First-principles data

We ran DFT-LDA on Hf4Zr3Mn in Pmm2 (+3.38% shear strain between [001] and [010]) and found that its net moment is 0.4 μB/atom. We ran r2SCAN meta-GGA on CdNiO2 in R-3m (+2.4% biaxial strain in the (0001) plane) and found that its net moment is 0.0 μB/atom. We ran DFT (PBEsol) on PbVNSb in P3m1 and found that its net moment is 0.3 μB/atom. When CoCuAl2 in R3m (+3% biaxial strain in the (10-10) plane, other dimensions held) is calculated with DFT (PBE), the net moment is 0.3 μB/atom. When barium ferroniobate in P4/mmm (at 7.5 GPa) is calculated with r2SCAN meta-GGA, the net moment is 0.5 μB/atom. We ran DFT (PBE) on Ba2Mn2OSe2F2 in I4/mmm (spins alternating (101) planes) and found that its net moment is 0.0 μB/atom. We ran DFT (PBE) on FeAu7 in Im-3m and found that its net moment is 0.4 μB/atom. When CsCl-type BeCo is calculated with DFT (PBE) (remark: doubtful), the net moment is 0.2 μB/atom. When FeCo3PtNi3 in P-4m2 (+1.6% uniaxial strain along [001], other dimensions held) is calculated with DFT (PBEsol), the net moment is 1.2 μB/atom. We ran DFT (PBEsol) on SmLuCl6 in P-6 and found that its net moment is 0.6 μB/atom. We ran DFT (PBE) on Li4MoFe3P4 in Amm2 (-2% biaxial strain in the (100) plane) and found that its net moment is 0.2 μB/atom. When CoMnAs2 in Pmn2_1 is calculated with DFT (PBE), the net moment is 0.3 μB/atom. We ran LAK on Li2MnN2 in P-3m1 (-0.75% uniaxial strain along [1-100]) and found that its net moment is 0.6 μB/atom. When Cr2HfZrN4 in Cmmm (-4.5% biaxial strain in the (001) plane) is calculated with SCAN, the net moment is 0.7 μB/atom. When Ir3MnN in Pm-3m (on the lattice of Ir3CdN) is calculated with MS2, the net moment is 1.0 μB/atom. We ran r2SCAN meta-GGA on LiV3Zn2O8 in C2/m and found that its net moment is 0.3 μB/atom. We ran PBE+U on LiFeSnO4 in I-4m2 and found that its net moment is 0.0 μB/atom. We ran r2SCAN meta-GGA on SrInCrO4 in I4mm (remark: not the ground state) and found that its net moment is 0.4 μB/atom. When manganese monotelluride in I-4m2 (at 3 GPa) is calculated with RPBE, the net moment is 0.0 μB/atom. When Co3Pd in R-3m (-3% biaxial strain in the (0001) plane) is calculated with DFT-LDA, the net moment is 1.3 μB/atom. We ran r2SCAN meta-GGA on Mn2Co3Ni3 in Pmm2 and found that its net moment is 1.7 μB/atom. When CsCl-type cobalt monosilicide is calculated with DFT (PBE), the net moment is 0.3 μB/atom. When PdCrO2 in C2/m (+3% uniaxial strain along [010], other dimensions held) is calculated with DFT (PBE), the net moment is 0.0 μB/atom. When CoPd in C2/m is calculated with vdW-DF-cx, the net moment is 1.1 μB/atom. As measured, CoPd (phase not stated) has a saturation moment per atom of 1.16 μB.